Crystal  System  Functional  Calculated energy gap [eV]  measured
fcc Pt  -2.4% uniaxial strain along [110], other dimensions held  PW91  0.00  unstrained Pt (Fm-3m): band gap = 0 eV (a metal, no gap)